Simulation summary

t-phase ZrO2 (space group P42/nmc), clamped to the polar phase's (011) plane at +2% biaxial strain, in its own lowest orientation | DFT-PBEsol (remark: not checked against measurements) | direction-averaged optical permittivity 5.47
tetragonal (P42/nmc) HfO2 with Yb on 18.8% of the cation sites and compensating vacancies on 4.69% of the O sites, stress-free, one quasi-random Hf26Yb6O61 cell | r2SCAN+rVV10 (remark: not checked against measurements; the tetragonal cell is distorted, and is tetragonal only on average; nearer to cubic than to tetragonal) | direction-averaged optical permittivity 4.59
tetragonal (P42/nmc) ZrO2 with Y on 12.5% of the cation sites and compensating vacancies on 3.12% of the O sites, with the dopants filling adjacent cation planes in turn, normal to the polar phase's b axis, stress-free, Zr28Y4O62 cell | r2SCAN+rVV10 (remark: the tetragonal cell is distorted, and is tetragonal only on average) | direction-averaged optical permittivity 4.93
vacancy-compensated La-doped HfO2 (monoclinic, P21/c) with 12.5% La on cation sites and 3.12% vacancies on O sites, stress-free, one quasi-random Hf28La4O62 cell | DFT (LDA) (remark: not checked against measurements) | direction-averaged optical permittivity 4.92
vacancy-compensated Sr-doped Hf0.5Zr0.5O2 (monoclinic, P21/c) with 9.38% Sr on cation sites and 4.69% vacancies on O sites, stress-free, one quasi-random Zr15Hf14Sr3O61 cell | DFT-HSE06 (remark: not checked against measurements) | direction-averaged optical permittivity 4.24
P21/c ZrO2 co-doped with 3.12% Al and 3.12% Ga on the cation sublattice, charge-compensated by vacancies on 1.56% of O sites, stress-free, one quasi-random Zr30AlGaO63 cell | r2SCAN+rVV10 (remark: not checked against measurements) | direction-averaged optical permittivity 4.78
polar orthorhombic (Pca21) Hf0.5Zr0.5O2 with Ti on 25% of the cation sites, stress-free, one quasi-random Hf12Zr12Ti8O64 cell | r2SCAN+rVV10 (remark: not checked against measurements) | direction-averaged optical permittivity 5.39
Zr-doped monoclinic HfO2 (P21/c, 75% of cation sites) with the dopants successively filling adjacent cation planes perpendicular to the a axis of the polar phase, stress-free, Zr24Hf8O64 cell | DFT-r2SCAN (remark: not checked against measurements) | direction-averaged optical permittivity 4.78
monoclinic (P21/c) HfO2 with Al on 12.5% of the cation sites and compensating vacancies on 3.12% of the O sites, with the dopants filling adjacent cation planes in turn, normal to the polar phase's a axis, stress-free, Hf28Al4O62 cell | DFT-r2SCAN (remark: not checked against measurements) | direction-averaged optical permittivity 4.35
monoclinic (P21/c) HfO2 with Y on 6.25% of the cation sites and Nb on 6.25% of the cation sites, stress-free, one quasi-random Hf28Y2Nb2O64 cell | DFT (LDA) (remark: not checked against measurements) | direction-averaged optical permittivity 5.08
polar o-ZrO2 (Pca21) with 12.5% Al on the cation sublattice, 3.12% compensating vacancies on the O sublattice and sequential dopant filling of neighboring cation planes normal to the a axis, stress-free, Zr28Al4O62 cell | r2SCAN+rVV10 (remark: not checked against measurements; the polar phase is strongly distorted) | direction-averaged optical permittivity 4.81
tetragonal (P42/nmc) ZrO2 with Si on 6.25% of the cation sites and uncompensated vacancies on 3.12% of the O sites, stress-free, one quasi-random Zr30Si2O62 cell | DFT (LDA) (remark: not checked against measurements) | direction-averaged optical permittivity 5.99
tetragonal P42/nmc phase of ZrO2 with Ca on 3.12% of the cation sublattice, 1.56% of O sites vacant for charge compensation and a further 1.56% vacant without compensation, stress-free, one quasi-random Zr31CaO62 cell | DFT (LDA) (remark: not checked against measurements) | direction-averaged optical permittivity 5.86
P42/nmc-phase Hf0.5Zr0.5O2 whose cation sites are 3.12% Ca and whose O sites are 1.56% vacant, the vacancies compensating the dopant, clamped to the polar phase's (111) plane at -3% biaxial strain, in its own lowest orientation, one quasi-random Zr16Hf15CaO63 cell | r2SCAN+rVV10 (remark: not checked against measurements; the tetragonal cell is distorted, and is tetragonal only on average) | direction-averaged optical permittivity 4.71
monoclinic (P21/c) Hf0.5Zr0.5O2 with Cr on 12.5% of the cation sites and compensating vacancies on 3.12% of the O sites, stress-free, one quasi-random Hf14Zr14Cr4O62 cell | DFT-HSE06 (remark: not checked against measurements) | direction-averaged optical permittivity 4.43
tetragonal (P42/nmc) HfO2 with uncompensated O vacancies on 3.12% of the O sites, clamped to the polar phase's (001) plane at 0% biaxial strain, in its own lowest orientation, Hf32O62 cell | DFT-r2SCAN (remark: not checked against measurements; the tetragonal cell is distorted, and is tetragonal only on average) | direction-averaged optical permittivity 5.07
HfO2 in the polar orthorhombic Pca2_1 structure with La replacing 6.25% and Y replacing 6.25% of the cations, charge-balanced by vacancies on 3.12% of the O sites, stress-free, one quasi-random Hf28La2Y2O62 cell | DFT-PBEsol (remark: not checked against measurements) | direction-averaged optical permittivity 5.02
tetragonal (P42/nmc) ZrO2 with In on 6.25% of the cation sites and compensating vacancies on 1.56% of the O sites, clamped to the polar phase's (111) plane at 0% biaxial strain, in its own lowest orientation, one quasi-random Zr30In2O63 cell | r2SCAN+rVV10 (remark: not checked against measurements) | direction-averaged optical permittivity 5.05
monoclinic HfO2 in P21/c symmetry with an Si fraction of 6.25% on the cation sites, dopants occupying neighbouring cation planes in turn, the planes normal to c of the polar phase, stress-free, Hf30Si2O64 cell | DFT-r2SCAN (remark: not checked against measurements) | direction-averaged optical permittivity 4.46
Hf0.5Zr0.5O2:Zn (Pca2₁, 6.25% cation-site substitution, 3.12% of O sites vacant for charge balance), stress-free, one quasi-random Hf15Zr15Zn2O62 cell | DFT-r2SCAN (remark: not checked against measurements) | direction-averaged optical permittivity 4.79
P21/c ZrO2 co-doped with 12.5% Gd and 6.25% Ce on the cation sublattice, charge-compensated by vacancies on 3.12% of O sites, stress-free, one quasi-random Zr26Gd4Ce2O62 cell | DFT-HSE06 (remark: not checked against measurements) | direction-averaged optical permittivity 4.42
scandium and phosphorus co-doped Hf0.5Zr0.5O2, monoclinic P21/c polymorph, 3.12% and 3.12% of cation sites respectively, stress-free, one quasi-random Hf15Zr15ScPO64 cell | DFT-HSE06 (remark: not checked against measurements) | direction-averaged optical permittivity 4.32
tetragonal (P42/nmc) Hf0.5Zr0.5O2 with Be on 3.12% of the cation sites and compensating vacancies on 1.56% of the O sites, clamped to the polar phase's (001) plane at 0% biaxial strain, in its own lowest orientation, one quasi-random Zr16Hf15BeO63 cell | DFT (LDA) (remark: not checked against measurements; the tetragonal cell is distorted, and is tetragonal only on average) | direction-averaged optical permittivity 5.25
tetragonal (P42/nmc) Hf0.5Zr0.5O2 with Ba on 3.12% of the cation sites and compensating vacancies on 1.56% of the O sites, clamped to the polar phase's (111) plane at -1% biaxial strain, in its own lowest orientation, one quasi-random Zr16Hf15BaO63 cell | DFT-r2SCAN (remark: not checked against measurements; the tetragonal cell is distorted, and is tetragonal only on average) | direction-averaged optical permittivity 4.87